First-principles data

With r²SCAN, we obtain for InAl2NAs2 [Cm] (in the InAl2NSb2 lattice) a density of states within about 0.2 eV of the Fermi level of 0.291 states/eV per atom. Calculations on L12 TiNi3 [Pm-3m] with rSCAN yield a density of states within about 0.2 eV of the Fermi level of 0.438 states/eV per atom and a mean Fermi velocity of 2.070 10⁵ m/s. As measured, unstrained CdSiP2 (chalcopyrite, I-42d) has a band gap of 2.2 eV (298 K). Calculations on chalcopyrite cadmium silicon phosphide (biaxial ε∥ = -1%, (001) plane) with PBEsol yield a computed band gap of 1.35 eV. Calculations on PoGa2S4 [I4/m] with r2SCAN+D3(BJ) (remark: doubtful: it includes the strain energy of another functional's geometry) yield a formation energy of -0.68 eV per atom. With PET-OMAD-S (machine-learned potential), we obtain for NbTaSi2C4 [P3m1] (-2.4% uniaxial strain along [11-20]) a lowest optical phonon at the zone centre (negative if imaginary) of 66.20 cm⁻¹. With SevenNet-l3i5 (machine-learned potential), we obtain for Pt2NiAl3 [R3m] (biaxial ε∥ = +0.5%, (11-20) plane) an energy relative to the unstrained cell of 0.065 meV/atom and a mean in-plane stress, positive in tension of 0.107 GPa. With LDA, we obtain for Cs3HF2 [P-3m1] a bulk modulus of 24 GPa. With PBEsol, we obtain for ordered AgIn0.5Ga0.5F3 [C2/m] (remark: without LO-TO splitting) a highest zone-center phonon frequency of 516 cm⁻¹. Calculations on Cu3BiTe4 [C2/m] with HISS yield a computed band gap of 0.00 eV. With PET-OMat-S (machine-learned potential), we obtain for La2IrNi2 [Immm] a volume of 19.9 Å³ per atom. With PBEsol+SOC, we obtain for K2FeGeTe4 [I-42m] a net magnetic moment of 0.50 μB per atom. With r²SCAN, we obtain for CsRb3H4Se4 [P1] a bulk modulus of 11 GPa.